Calculations on monoclinic ordered Zr0.25Ti0.75O2 (C2/m) (+2% biaxial strain in the (001) plane, other dimensions held) with LDA yield an energy relative to the unstrained cell of 14.21 meV/atom and a mean in-plane stress, positive in tension of 10.50 GPa.
Calculations on orthorhombic ZrSnSe4 (Imma) (+1% biaxial strain in the (100) plane) with MACE-MPA-0 (machine-learned potential) yield an energy relative to the unstrained cell of 0.933 meV/atom and a mean in-plane stress, positive in tension of 0.521 GPa.
With LDA, we obtain for orthorhombic ordered Zr0.5Ti0.5Si2 (F222) (+2.4% biaxial strain in the (001) plane) (remark: doubtful) an energy relative to the unstrained cell of 16.63 meV/atom.
Calculations on Ca6N2SbAs (Fm-3m) (+2.4% biaxial strain in the (110) plane) with PBE yield an energy relative to the unstrained cell of 10.47 meV/atom and a mean in-plane stress, positive in tension of 3.059 GPa.